First-principles data

Within DFT (r2SCAN), a Si-for-Y substitution in cubic yttria (#206) (charge +1, on the Y site with 6 O at 2.25 to 2.33 Å) is found to have an Y Bader charge averaged over 2 atoms located 4.0 Å from the center of the defect of 2.19 e.